Computed values

We ran SevenNet-l3i5 (machine-learned potential) on MgCd4O5 (I-4) and found that its shear modulus (Hill average) is 23.59 GPa, its Young's modulus (Hill average) is 65.63 GPa, its elastic constant C11 is 124.8 GPa, its elastic constant C12 is 82.86 GPa, its elastic constant C13 is 93.04 GPa and its elastic constant C33 is 116.0 GPa. We ran PET-MAD-S 1.6 (machine-learned potential) on MoSi3C4 (Pmm2) and found that its shear modulus (Hill average) is 118.5 GPa, its Young's modulus (Hill average) is 299.2 GPa and its Poisson's ratio (Hill average) is 0.263. When Au2AgAl (P4/mmm, tetragonal) is calculated with PET-OMat-S (machine-learned potential), the shear modulus (Hill average) is 22.18 GPa, the Young's modulus (Hill average) is 62.36 GPa, the elastic constant C11 is 125.3 GPa, the elastic constant C12 is 105.3 GPa, the elastic constant C13 is 103.8 GPa and the elastic constant C33 is 118.8 GPa. When Y3ScRh4Te4 (P-43m) is calculated with MACE-MPA-0+D3(BJ) (machine-learned potential), the shear modulus (Hill average) is 45.07 GPa, the Young's modulus (Hill average) is 120.8 GPa, the highest zone-centre vibration of the computed cell is 198.2 cm⁻¹, the energy of mixing from ScRhTe and YRhTe in the F-43m structure is 4.177 meV/atom, the Poisson's ratio (Hill average) is 0.340 and the longitudinal speed of sound in a polycrystal is 4.883 km/s. We ran PBEsol on Ga3AlB4N8 (P3m1) and found that its shear modulus (Hill average) is 137.8 GPa, its Young's modulus (Hill average) is 349.0 GPa, its elastic constant C11 is 408.3 GPa and its elastic constant C12 is 172.6 GPa. We ran PET-MAD-S 1.6 (machine-learned potential) on LaAuPt2 (Cmcm, orthorhombic) and found that its shear modulus (Hill average) is 24.86 GPa, its Young's modulus (Hill average) is 69.63 GPa, its highest zone-centre vibration of the computed cell is 145.8 cm⁻¹, its Poisson's ratio (Hill average) is 0.401, its longitudinal speed of sound in a polycrystal is 3.224 km/s and its transverse speed of sound in a polycrystal is 1.314 km/s. When SrGeSe3 (C2/m, monoclinic) is calculated with PET-MAD-S 1.6 (machine-learned potential), the shear modulus (Hill average) is 15.17 GPa, the Young's modulus (Hill average) is 39.07 GPa, the Poisson's ratio (Hill average) is 0.287, the longitudinal speed of sound in a polycrystal is 3.298 km/s, the transverse speed of sound in a polycrystal is 1.801 km/s and the elastic Debye temperature is 196.5 K. We ran SOGGA on NaLiCuAs (Ama2, orthorhombic) and found that its shear modulus (Hill average) is 20.28 GPa, its Young's modulus (Hill average) is 51.84 GPa, its highest zone-centre vibration of the computed cell is 316.4 cm⁻¹, its Poisson's ratio (Hill average) is 0.278, its longitudinal speed of sound in a polycrystal is 4.125 km/s and its transverse speed of sound in a polycrystal is 2.286 km/s. We ran MACE-MPA-0 (machine-learned potential) on ordered Ta1.5Nb0.5Au (Fmm2, orthorhombic) (remark: doubtful: it relaxed to a cell whose proportions differ from the given one's by over 8%) and found that its shear modulus (Hill average) is 33.17 GPa, its Young's modulus (Hill average) is 93.84 GPa, its highest zone-centre vibration of the computed cell is 196.5 cm⁻¹, its energy of mixing from Nb2Au and Ta2Au in the I4/mcm structure is -11.08 meV/atom, its Poisson's ratio (Hill average) is 0.414 and its longitudinal speed of sound in a polycrystal is 3.827 km/s. We ran MACE-MPA-0 (machine-learned potential) on Fe11Si (Cmmm, orthorhombic) and found that its shear modulus (Hill average) is 92.19 GPa, its Young's modulus (Hill average) is 239.4 GPa, its Poisson's ratio (Hill average) is 0.298, its longitudinal speed of sound in a polycrystal is 6.496 km/s, its transverse speed of sound in a polycrystal is 3.483 km/s and its elastic Debye temperature is 510.1 K. When UNi4Pt (R3m, rhombohedral) is calculated with MACE-MPA-0 (machine-learned potential), the shear modulus (Hill average) is 67.94 GPa, the Young's modulus (Hill average) is 180.4 GPa, the highest zone-centre vibration of the computed cell is 315.1 cm⁻¹, the energy of mixing from UPt5 and UNi5 in the F-43m structure is -3.439 meV/atom, the Poisson's ratio (Hill average) is 0.328 and the longitudinal speed of sound in a polycrystal is 4.526 km/s. We ran PET-OMat-S (machine-learned potential) on Fe8Ir (I4/mmm, tetragonal) and found that its shear modulus (Hill average) is 84.94 GPa, its Young's modulus (Hill average) is 212.6 GPa, its elastic constant C11 is 217.8 GPa, its elastic constant C12 is 105.6 GPa, its elastic constant C13 is 103.7 GPa and its elastic constant C33 is 221.6 GPa. We ran r²SCAN on Zn2CdO3 (Cmc21) and found that its shear modulus (Hill average) is 31.44 GPa, its Young's modulus (Hill average) is 87.52 GPa, its energy of mixing from ZnO and CdO in the P63mc structure is -1.234 meV/atom, its Poisson's ratio (Hill average) is 0.392, its longitudinal speed of sound in a polycrystal is 5.360 km/s and its transverse speed of sound in a polycrystal is 2.261 km/s. When CsKSe (P4/nmm) is calculated with PET-OMat-S (machine-learned potential), the shear modulus (Hill average) is 5.88 GPa, the Young's modulus (Hill average) is 15.46 GPa, the elastic constant C11 is 23.72 GPa, the elastic constant C12 is 4.96 GPa, the elastic constant C13 is 11.33 GPa and the elastic constant C33 is 22.88 GPa. When Sr3Y2Pt4 (C2/m, monoclinic) is calculated with PET-OMAD-S (machine-learned potential), the shear modulus (Hill average) is 21.87 GPa, the Young's modulus (Hill average) is 57.68 GPa, the highest zone-centre vibration of the computed cell is 177.6 cm⁻¹, the Poisson's ratio (Hill average) is 0.319, the longitudinal speed of sound in a polycrystal is 3.104 km/s and the transverse speed of sound in a polycrystal is 1.601 km/s. When MgAg2SiS4 (I-42m, tetragonal) is calculated with PBEsol, the shear modulus (Hill average) is 17.89 GPa, the Young's modulus (Hill average) is 49.33 GPa, the elastic constant C11 is 83.87 GPa, the elastic constant C12 is 61.09 GPa and the elastic constant C13 is 59.08 GPa.